crystal  functional  remark  mean coordination  mean bond length [Å]  formation energy [eV/atom]  pressure [GPa]
non-crystalline B8C92 (ρ = 2.444 g/cm³)  r2SCAN+rVV10  a learned potential made the glass  3.22  1.473  0.582  -0.0055